Simulation summary

Crystal	Symmetry	Case	Functional	Remark	Result
NiTeO4	Imma	(110) slab, slab thickness = 4.3 Å	PET-OMat-S+D3(BJ) (machine-learned potential)	not the ground state	surface energy 0.9 J/m2
Co3PdNi4	R3m	point defect Au_Ni (site 3 of 4), 25% Au-doped	r²SCAN+rVV10	-	density of states within about 0.4 eV of the Fermi level 1.009 states/eV per atom; spin polarisation near the Fermi level -71.45 %; net spin moment of the cell 8.171 μB; largest spin moment on one atom 2.089 μB
Sc2Si3	Fdd2	Lu substituting for Sc, 1 in 12	r2SCAN meta-GGA	-	substitution energy 0.1 eV
MgYbGa4	P-6m2	point defect Ca_Yb, on 1 of 6 sublattice sites	HSE06 hybrid DFT	doubtful: it includes the strain energy of another functional's geometry	substitution energy 0.1 eV
PdNiCu2	R-3m	(11-20) surface, 3.9 Å film	DFT (PBEsol)	-	mean distance to the nearest neighbour 2.422 Å; distance between the film's outermost nuclei 2.725 Å; shortest distance between two atoms 2.205 Å
Ti2RuB2	P4/mbm	neutral point defect V_Ti, supercell size: 30 atoms	DFT (PBEsol)	-	density of states within about 0.4 eV of the Fermi level 0.342 states/eV per atom
Ir3NiSi2	P-4m2	neutral Ir-on-Si antisite, 24-atom cell	HSE06 hybrid DFT	-	density of states within about 0.4 eV of the Fermi level 0.430 states/eV per atom
TaSn3S8	C2/m	-	MACE-MPA-0 (machine-learned potential)	doubtful: it includes the strain energy of another functional's geometry	formation energy -0.5 eV/atom
La3CoC4	P-1	-	MACE-MPA-0 (machine-learned potential)	-	volume 17 Å³/atom
InGa4P5	I-4m2	(100) slab, slab thickness = 5.9 Å	r2SCAN meta-GGA	-	computed smallest direct gap 0.956 eV
CsCl-type NiMn	-	point defect Bi_Ni, on 1 of 16 sublattice sites	r2SCAN meta-GGA	-	density of states within about 0.4 eV of the Fermi level 0.519 states/eV per atom; spin polarisation near the Fermi level -38.65 %; net spin moment of the cell 75.33 μB; largest spin moment on one atom 3.898 μB
FeSeO4	Pmn21	-	SevenNet-l3i5 (machine-learned potential)	not the ground state	volume 13 Å³/atom
Ag2CdGeS4	I-42m	(100) slab, slab thickness = 11.2 Å	r2SCAN meta-GGA	-	mean distance to the nearest neighbour 2.309 Å; distance between the film's outermost nuclei 11.44 Å; shortest distance between two atoms 2.160 Å
Al2S2ClBr	Cm	point defect Se_S (site 2 of 2), on 1 of 12 sublattice sites	DD-r²SCANH	-	computed widest gap near the Fermi level 5.780 eV; computed gap between filled and empty levels 5.780 eV
Co3Ru3Ge2Si	P-62m	-	DFT (PBEsol)	-	magnetic moment 0.6 μB/atom
Mg2Ga	P63/mmc	(0001) slab, slab thickness = 14.4 Å	optB86b-vdW	-	density of states within about 0.2 eV of the Fermi level 0.395 states/eV per atom
orthorhombic PdSi	-	(110) slab, slab thickness = 8.7 Å	rev-vdW-DF2	doubtful: it includes the strain energy of another functional's geometry	surface energy 1.6 J/m2
TaMoN	P4/nmm	-	mBEEF	-	density of states within about 0.4 eV of the Fermi level 0.275 states/eV per atom
Mg2SiO4	Fd-3m	Pt substituting for Si, 1 in 8	mTASK	-	net spin moment of the cell 4.004 μB; largest spin moment on one atom 2.074 μB
LaRuSn3	I4mm	-	AM05	-	density of states within about 0.4 eV of the Fermi level 0.453 states/eV per atom
Na2LiIrCl6	R3	neutral point defect Cu_i, relative to the pure elements, supercell of 40 atoms	r²SCAN+D3(BJ)-ATM	-	formation energy 1.9 eV
Cd4IBr7	Pm	-	r²SCAN+D3(BJ)	-	formation energy -1.2 eV/atom
Mg2Pd3Sn	C2/m	-	DFT (PBEsol)	-	elastic Debye temperature 286.9 K
Al2B3As3Sb2	Imm2	-	rev-vdW-DF2	-	computed band gap 0.0 eV